At the PW6B95-D3(BJ)//ωB97X-D3(BJ) level, the bimolecular gas-phase exchange InF3 + BCl3 → InClF2 + BCl2F (remark: not checked against measurements) shows a ΔH of reaction at 298 K of -123.4 kJ mol⁻¹.

According to ωB97M-V//ωB97X-D3(BJ), the gas-phase dissociative electron attachment e⁻ + Mg(OH)(dmap) → Mg(dmap)⁻ + OH (dmap: 1-dimethylamino-2-propoxo) (remark: not checked against measurements) has a thermodynamic threshold (T = 0 K) of 4.23 eV.

At the PBEsol + Kubo-Greenwood level, anti-site disordering in Ni3Al (Pm-3m) (long-range order parameter 0.00, where 1 is ordered and 0 random, begun with parallel moments, atoms at rest, averaged over directions) (remark: not checked against measurements; any ferromagnetism of this host is weak, and may not be real) shows a residual electrical resistivity of the up-spin subband alone (initial moments taken as spin up) of 97 μΩ-cm and a single-spin-channel residual resistivity ρ_0 (spin antiparallel to the initial magnetisation) of 110 μΩ-cm.

At the HISS level, interstitial B near the interface of HfO2/SiO2 on Si(001) (model 2) (0.0 Å into the amorphous SiO2 from interface 3, the second interface of SiO2 with HfO2, bonded to 2 O at charge +3, bonded to 2 Hf + 1 O at charge -1) (remark: one site in one model; one charge is only metastable; the same calculation in HSE06 missed its lab check) shows a 0/-1 CTL with respect to the VBM of Si of 1.86 eV.

At the r2SCAN+rVV10 on rev-vdW-DF2 geometries level, an ordered monolayer of the carboxylic acid C13H23F3O2 (R-COOH → RCOO* + H*, R = 12,12,12-trifluorododecyl, H* on a surface anion) on bare monoclinic ZrO2(-111) (remark: not checked against measurements; a small difference, which magnifies errors) shows an incremental reaction energy per added molecule (2.25 → 4.51 nm⁻², negative if exothermic) of -2.4 eV.

At the DD-r2SCAN level, the Te-vacancy pair (Te(As)–Va(Al)) in zinc-blende AlAs (in its lowest form at each charge) (remark: not checked against measurements) shows an algebraically smallest eigenvalue of P_ij, the elastic dipole tensor, in the -1 charge state with E_F at the valence-band edge (positive if the crystal expands) of -3.2 eV, an intermediate principal double-force moment of the defect (elastic dipole, positive = expansive), charge -1, Fermi level at the top of the valence band of 1.1 eV and a highest elastic dipole principal value for the defect with charge -1, Fermi level at the top of the valence band (expansion positive) of 2.6 eV.

At the PBEsol on HSE06 geometries level, vanadium (V, which isn't a vacancy) on Si's site next to a vacancy of C in 4H-SiC (P63mc) (4H polytype, charge +1, spin 1, on the hexagonal site of C and the hexagonal site of Si, about C3v symmetry, nucleus: Si with 3 C at 1.86 Å, 2.95 Å from the atom with the most spin, mean of 3 alike) (remark: the isotropic part lacks core polarization) shows a Fermi-contact hyperfine coupling a for silicon-29 of -13.4 MHz and a ²⁹Si anisotropic hyperfine parameter b (with A∥ = a + 2b) of -3.68 MHz.

According to r2SCAN with half a core hole, an O atom (of a hydroxyl; neighbours In at 2.24 Å (which has 6 O), In at 2.25 Å (5 O), Zn at 2.27 Å (5 O); H at 0.970 Å; 0.97 Å from the defect) at interstitial H (charge +1; as a hydroxyl; nearest metals In at 2.6 Å, In at 2.6 Å, Zn at 2.7 Å, Zn at 2.7 Å and In at 3.0 Å) in amorphous mixed oxide of indium, gallium and zinc in the atomic proportions 5:1:6 (remark: such values missed their lab check; a learned potential made the glass) has an E_onset(with defect) − E_onset(without defect) for the same atom's O K-edge absorption of 2.33 eV and an O K-edge XAS spectral centroid relative to that of the same atom in the absence of the defect of 1.44 eV.

At the PBEsol on rescaled r2SCAN geometries level, the bound Cl–vacancy pair, with the vacancy on the Ta site, in TaN (P-6m2) (remark: not checked against measurements; the small cell strains the interstitial, raising its energy) shows a log₁₀ c_v for 50% Cl trapping at 100 °C (c_v in vacancies per host atom) of -81.4, a log₁₀ c_v for 50% Cl trapping at 400 °C (c_v in vacancies per host atom) of -45.3 and a log₁₀ c_v for 50% Cl trapping at 800 °C (c_v in vacancies per host atom) of -28.5.

At the PBEsol on r2SCAN geometries level, V solute in W2C (P-31m) (rich limits set by the pure elements or spontaneous vacancies, ignoring other compounds) (remark: not checked against measurements) shows a Q_int (equilibrium, W-rich, from the most stable site) of 6.18 eV and a Q_int (equilibrium, C-rich, from the most stable site) of 6.29 eV.

According to r2SCAN+rVV10//rev-vdW-DF2, HCO adsorbed on Ru(0001) with an O precoverage of 5.9 nm⁻² (1.02 nm² cell) (remark: the same calculation in rev-vdW-DF2 missed its lab check on clean surfaces) has a formation energy E_f with respect to gaseous CH4, H2O and H2 of 1.29 eV.

According to DD-PBE0 on HSE06 geometries, the Sn-O pair (Sn(Ga)–O(i)) in β-Ga2O3 (C2/m) (charge 0, spin 1/2, on the Ga site with 6 O at a mean 2.00 Å, about C1 symmetry, nucleus: Ga with 5 O at 1.83 to 2.22 Å, 2.22 Å from the atom with the most spin) (remark: this charge is never the stable one; the isotropic part lacks core polarization) has an isotropic hyperfine parameter a(⁶⁹Ga) of -67.6 MHz and an anisotropic part (A∥ − a_iso)/2 of the ⁶⁹Ga hyperfine interaction of -1.73 MHz.

According to DFT-r2SCAN, an O atom (bonded to 2 In, 1 Ga and 1 Zn; 3.80 Å from the defect) at an O vacancy with one H 2.7 Å away (charge -1; as H on metal; the missing O was bonded to 1 In and 3 Zn; the metals nearest to the vacant site are In at 1.4 Å, Zn at 2.2 Å, Zn at 2.4 Å, Zn at 3.0 Å and In at 3.2 Å) in amorphous InGaZnO4 (remark: such values missed their lab check; a learned potential made the glass; metals trap two of the electrons, and in HSE06 such forms are almost never as stable as charge +1; includes a lasting rearrangement of the glass) has a ¹⁷O quadrupolar coupling constant C_Q of 2.33 MHz and an electric-field-gradient (EFG) asymmetry η of 0.47.

According to DFT-HSE06, Rh on Ga's site in wurtzite GaN (P63mc) (charge -1, spin 3/2, about C3v symmetry, nucleus: Ga with 4 N at 1.95 Å, 5.19 Å from the atom with the most spin) (remark: the isotropic part lacks core polarization) has a ⁶⁹Ga principal hyperfine coupling constant (smallest in magnitude) of 4.65 MHz, an intermediate-magnitude principal value of the ⁶⁹Ga hyperfine tensor of 4.65 MHz and a ⁶⁹Ga A-tensor eigenvalue of largest magnitude of 5.99 MHz.

At the rev-vdW-DF2 on r2SCAN+rVV10 geometries level, the reaction Nb-O + NH3 → Nb-NH2 + H-O of one molecule with one Nb-O bond in non-crystalline Nb2O5 (at one 1.84 Å bond picked for a low transition state, with the attacked Nb bonded to 5 O, and the leaving O to 2 Nb at an angle of 132° to the bond) (remark: barely checked against measurements; a learned potential made the glass; other bonds change too; probably about 0.2 eV too low, to judge by coupled cluster on molecules; the search is unsure in glasses with a metal) shows a ΔE‡ (relative to the separated gas molecule and glass) of -0.08 eV and a barrier to reaction from the molecule's energetically most favourable state beside the bond of 1.20 eV.

According to r2SCAN on HSE06 geometries, the Mg-O pair (Mg(Ga)–O(P)) in zinc-blende GaP (F-43m) (charge -1, spin 1/2, about Cs symmetry, nucleus: P with 4 Ga at 2.36 to 2.38 Å, 2.38 Å from the atom with the most spin) has a spin density integrated over the atom's Voronoi cell of 0.045 electrons.